Simulation summary

Task: estimate the r²SCAN+rVV10 result for FrEuSiS$_{4}$ in P2$_{1}$2$_{1}$2$_{1}$.
Answer: saturation magnetization 0.36 T

Task: estimate the r2SCAN result for BaPtAl$_{2}$ in R$\bar{3}$m.
Answer: saturation magnetization 0.076 T and spin polarization ratio at the Fermi level 38 %

Q: What does r2SCAN give for TiW in Cmmm?
A: The saturation magnetization is 0.11 T and the spin polarization ratio at the Fermi level is 16 %.

Task: estimate the r²SCAN+rVV10 result for Sr$_{6}$P$_{2}$NSe in P2$_{1}$/c.
Answer: saturation magnetization 0.038 T and spin polarization ratio at the Fermi level 84 %